Simulation summary

## Fe2Co4InAl (space group R-3m), +1.2% biaxial strain in the (0001) plane
r2SCAN+rVV10 results
magnetic moment: 1.31 μB/atom

## V1 Zr1 (space group Pm-3m), -1.2% axial strain in the [001] direction
DFT (PBEsol) results
magnetic moment: 0.00 μB/atom

## F3 Fe1 K1 (space group P4/mmm)
DFT (LDA) results
magnetic moment: 0.00 μB/atom

## SrCr2SiO6 (space group Cc)
PBE+U results
magnetic moment: 0.60 μB/atom